With rev-vdW-DF2, we obtain for Zr(N(CH3)2)Cp adsorbed on Si-terminated ZrSi2(021) (axes c < a < b) (remark: this method missed its lab check) a formation energy taking Zr(s), CH4(g), NH3(g) and H2(g) as the reference states of 3.93 eV.
With optB88-vdW//rev-vdW-DF2, we obtain for SiH2Br adsorbed on tetragonal MoSi2(110) with mixed Mo/Si termination (remark: the same calculation in rev-vdW-DF2 missed its lab check; some starts fell apart, so it may be short-lived) a formation energy relative to SiH4(g), HBr(g) and H2(g) of -2.17 eV.
With optB88-vdW//rev-vdW-DF2, we obtain for cyclo[CCHCH(O)CH2CH2CH] adsorbed on W(110) (remark: the same calculation in rev-vdW-DF2 missed its lab check) a formation energy relative to H2O(g), CH4(g) and H2(g) of 3.59 eV.
With HSE06 hybrid DFT, we obtain for F_O in amorphous In-Ga-Zn-O (In:Ga:Zn = 3:2:1) (at an O site originally bonded to Ga at 1.88 Å, Zn at 2.15 Å, In at 2.17 Å, Ga at 2.25 Å, Fermi level at the conduction band minimum, against ½F2 and ½O2) (remark: a learned potential made the glass; not checked against measurements; one site in one model) an E_form, charge state +1 of -0.96 eV and an E_form, charge state -1 of -0.14 eV.
With r2SCAN+rVV10//rev-vdW-DF2, we obtain for Ru(CH3CH) adsorbed on Ru(0001) (remark: the same calculation in rev-vdW-DF2 missed its lab check) an E_f [reference phases: Ru(s), CH4(g), H2(g)] of 2.49 eV.
Calculations on O vacancy near the amorphous SiO2/amorphous InGaZnO4 interface (2.2 Å from interface 1 in a-InGaZnO4, coordinated by 1 Ga, 1 In and 1 Zn, E_F at the a-InGaZnO4 VBM, chemical potential referenced to O2 molecules) with r2SCAN meta-GGA (remark: one site in one model; not checked against measurements) yield an E_form(q = +1) of 2.82 eV and an E_form(q = 0) of 3.82 eV.
With HSE06 (relaxed in HSE06), we obtain for Cl_O in amorphous In-Ga-Zn-O (In:Ga:Zn = 2:2:1) (on a threefold O site with Ga (1.82, 1.86 Å) and Zn (1.95 Å) neighbors in the defect-free host, Fermi energy at the conduction band edge, with respect to ½Cl2 and ½O2) (remark: a learned potential made the glass; not checked against measurements; one site in one model) an E_form, charge state +1 of 2.09 eV.
Calculations on Pt(MeCp) adsorbed on Pt(111) with r2SCAN+rVV10//rev-vdW-DF2 (remark: the same calculation in rev-vdW-DF2 missed its lab check) yield an E_f [reference phases: Pt(s), CH4(g), H2(g)] of 5.93 eV.
Calculations on STHs (O-O peroxide defect, q = +2) in a-In-Zn-O (In/Zn = 1/1) (on atoms within a few Å of an O site at the top of the valence band, originally bonded to Zn at 1.97 Å, Zn at 2.05 Å, In at 2.15 Å, In at 2.19 Å, Fermi level at the conduction band minimum, against the perfect film) with DD-PBE0 (remark: a learned potential made the glass; not checked against measurements, and a related check on crystals missed; one site in one model; includes a lasting rearrangement of the glass) yield an E_form, charge state +2 of 2.61 eV.
With r2SCAN meta-GGA, we obtain for interstitial chlorine in amorphous indium gallium zinc oxide (In:Ga:Zn = 10:1:1) (at a site hosting a chloride anion at q = -1, Cl coordinated to Zn (2.37 Å) and In (2.72 Å), E_F = E_C, ½Cl2 reference) (remark: a learned potential made the glass; not checked against measurements; one site in one model) an E_form, charge state -1 of -1.53 eV.
Calculations on MoCl adsorbed on Si-terminated Mo5Si3(110) with r2SCAN+rVV10//rev-vdW-DF2 (remark: the same calculation in rev-vdW-DF2 missed its lab check) yield an E_f [reference phases: Mo(s), HCl(g), H2(g)] of -0.71 eV.
Calculations on SiCl2CH3* on Si-terminated HfSi(210) (cell axes b < c < a) with optB88-vdW//rev-vdW-DF2 (remark: the same calculation in rev-vdW-DF2 missed its lab check) yield a formation energy w.r.t. CH4(g) + SiH4(g) + HCl(g) + H2(g) of -3.28 eV.
Calculations on SiBrN(CH3)2 adsorbed on Si-terminated tetragonal WSi2(112) with r2SCAN+rVV10//rev-vdW-DF2 (remark: the same calculation in rev-vdW-DF2 missed its lab check) yield a formation energy w.r.t. CH4(g), NH3(g), SiH4(g), HBr(g) and H2(g) of -0.52 eV.
With RPBE//rev-vdW-DF2, we obtain for CHOH/Ni(111) (remark: the same calculation in rev-vdW-DF2 missed its lab check) a formation energy relative to CH4(g), H2O(g) and H2(g) of 2.18 eV.
With HISS, we obtain for STHs (O-O peroxide defect, q = +2) in a-In-Ga-O (In/Ga = 1/2) (within a few angstroms of one oxygen site at the valence band top, originally bonded to gallium at 1.80 Å and indium at 2.13 and 2.20 Å, Fermi level at the conduction band bottom, relative to the film without the defect) (remark: a learned potential made the glass; not checked against measurements, and a related check on crystals missed; one site in one model) an E_form, charge state +2 of 4.40 eV.
With rev-vdW-DF2, we obtain for CH3C(O)CC(CH)O adsorbed on Mo(110) (remark: this method missed its lab check) a formation energy relative to CH4(g), H2O(g) and H2(g) of 3.40 eV.
With DD-PBE0, we obtain for O_i in a-In-Zn-O (In:Zn = 1:3) (at a site where it rests at charge 0 as a peroxide ion, with O bonded to Zn at 1.99 Å, In at 2.20 Å, In at 2.52 Å, and O bonded to Zn at 1.95 Å, In at 2.14 Å, Fermi level at the conduction band minimum, against ½O2) (remark: a learned potential made the glass; not checked against measurements, and a related check on crystals missed; one site in one model) an E_form, charge state 0 of 0.86 eV and an E_form, charge state -2 of -0.57 eV.
Calculations on interstitial O2 in low-density a-InGaZnO4 (5.53 g/cm³) (vs. gas-phase O2, Fermi level set to the CB edge, site by a void, relaxed structure for q = 0: triplet O2, zero metal coordination on each O) with HSE06 (relaxed in HSE06) (remark: a learned potential made the glass; not checked against measurements, and a related check on crystals missed; without dispersion; one site in one model) yield an E_form, charge state -1 of -0.64 eV.
With r2SCAN meta-GGA, we obtain for O_i in a-Ga-Zn-O (Ga:Zn = 2:1) (site whose q = 0 relaxed structure is a peroxide, cation distances 1.90 Å (Ga), 2.15 Å (Zn) and 2.31 Å (Zn) for one O, 2.01 and 2.04 Å (both Zn) for the other, n-type limit with E_F at the CBM, ½O2 reservoir) (remark: a learned potential made the glass; not checked against measurements, and a related check on crystals missed; a single hole may be bound too weakly; one site in one model) an E_form, charge state -1 of -0.62 eV.
Calculations on Al(C2H5)Cp adsorbed on Al/Ni-terminated NiAl(110) with optB88-vdW//rev-vdW-DF2 (remark: the same calculation in rev-vdW-DF2 missed its lab check) yield an E_f [reference phases: Al(s), CH4(g), H2(g)] of 5.72 eV.
With optB88-vdW//rev-vdW-DF2, we obtain for MoO(NH2)Cl3 adsorbed on Mo/N-terminated β-Mo2N(001) (remark: the same calculation in rev-vdW-DF2 missed its lab check) a reaction energy of formation from solid molybdenum and the gases HCl, NH3, H2O and H2 of -7.29 eV.
With RPBE//rev-vdW-DF2, we obtain for CH2C(O)CHCC adsorbed on Co(0001) (remark: the same calculation in rev-vdW-DF2 missed its lab check) a formation energy relative to CH4(g), H2O(g) and H2(g) of 8.32 eV.
With r2SCAN+rVV10//rev-vdW-DF2, we obtain for CH2CC* on Si-terminated NbSi2(10-12) (remark: the same calculation in rev-vdW-DF2 missed its lab check) a formation energy relative to CH4(g) and H2(g) of 3.68 eV.
Calculations on CHCHCHCCHCHC/Rh(211) with rev-vdW-DF2 (remark: this method missed its lab check) yield a formation energy relative to CH4(g) and H2(g) of 5.85 eV.